- TiRh4ZnCdAl (P4mm): PBEsol volume 14.2 Å^3/atom
- 1T-NbTe2 (P-3m1): r²SCAN+rVV10 DOS near E_F (about ±0.2 eV) 0.632 states/eV per atom, average v_F 4.531 10⁵ m/s
- calcium silver germanide (Ca4Ag3Ge) (R-3m), +1.6% uniaxial strain parallel to [11-20]: SevenNet-l3i5 (machine-learned potential) volume 25.6 Å^3/atom
- ordered In0.8Ga0.2P0.8As0.2 (R3m): PET-MAD-S 1.6 (machine-learned potential) (remark: without LO-TO splitting) highest phonon wavenumber at q = 0 (without LO–TO splitting) 359 cm^-1
- BaCuSO6 (P312): PBEsol net spin moment 0.11 μB per atom
- ordered Sc0.5Ga0.5N (P3m1): HSE06 computed lowest direct band-gap energy E_dir 3.358 eV
- intermetallic SmCoGa (P4/nmm): PBEsol net spin moment 1.99 μB per atom
- GeSiC (I-4m2), (001) biaxial strain, ε = +3%: LDA DOS near E_F (about ±0.2 eV) 0.077 states/eV per atom